Computed values

Ni1 Rb2 Te2 (No. 71), under +1.5% shear between [100] and [010]; PBE; mean distance to the nearest neighbour 3.011 Å; shortest distance from Rb to its first shell of neighbours 3.691 Å; longest distance from Rb to its first shell of neighbours 4.701 Å
B3 N4 Sb1 (No. 187), same cell size and shape as AlB3N4; r2SCAN+rVV10 (remark: doubtful); density of states within about 0.2 eV of the Fermi level 0.122 states/eV per atom